Simulation summary

tetragonal Ni3As [I-4, no. 82] was studied in DFT-r2SCAN, where its Ni 3d contribution to N(EF) in states per eV per Ni atom equals 0.54, its As 4s contribution to N(EF) in states per eV per As atom equals 0.046 and its As 4p contribution to N(EF) in states per eV per As atom equals 0.24.